First-principles data

compound  case  theory  remark  energy stored in the relaxed damage [eV]
HfO2  recoiling Hf atom, monoclinic baddeleyite structure, axes a < b < c, β = 99°, bonded to 7 O, 192-atom cell at 0 K, kicked along [-0.6 -0.44 1], 25° from pointing at a bonded neighbour, on a line that passes 0.9 Å from the O atom 2.0 Å ahead, one trajectory after a recoil of 17.2 eV  r2SCAN meta-GGA  not checked against measurements  2.85
WSe2  primary knock-on selenium atom, 2H, bonded to 3 W, 150-atom periodic cell, 0 K, lattice optimised with r2SCAN+rVV10, four-index PKA direction [-0.18 -0.82 1 0.12], 50° from the closest bond, path 0.8 Å from the W atom lying 4.1 Å ahead, E_R = 51.4 eV (single run)  PBEsol on r²SCAN geometries  not checked against measurements  6.29